Simulation summary

| Formula | Symmetry | System | Theory | Remark | Result |
|---|---|---|---|---|---|
| ZrAl | Cmcm | zirconium atoms randomly occupying aluminum lattice sites, 6.2 defects per 100 lattice sites, i.e. 12% of the Al sublattice | PBEsol | - | rms displacement u_rms of atoms from their lattice sites 0.13 Å; largest principal strain against the perfect crystal at equal volume (in any cell, uncertain by up to 2 points) 2.1 % |
| elemental rhodium | Fm-3m | silicon atoms randomly occupying rhodium lattice sites, c = 12.0/100 per lattice site | PBEsol | - | rms displacement u_rms of atoms from their lattice sites 0.11 Å; largest principal strain against the perfect crystal at equal volume (in any cell, uncertain by up to 2 points) 0.7 % |
| wolfram | Im-3m | C atoms randomly occupying interstitial sites, c = 6.0/100 per lattice site | PBEsol | - | rms displacement u_rms of atoms from their lattice sites 0.15 Å; largest principal strain against the perfect crystal at equal volume (in any cell, uncertain by up to 2 points) 0.7 %; average number of W neighbors per interstitial atom 6 |
| tungsten silicide | I4/mmm | carbon atoms randomly occupying silicon lattice sites, 3.2 defects per 100 lattice sites, i.e. 5% of the Si sublattice | PBEsol | many defects may have changed form on relaxing | rms displacement u_rms of atoms from their lattice sites 0.13 Å; largest principal strain against the perfect crystal at equal volume (in any cell, uncertain by up to 2 points) 0.9 % |